Computed values

SrO3 (Aea2, No. 41)
functional: vdW-DF3-opt2
hole conductivity effective mass (directional harmonic mean): 2.072 m_e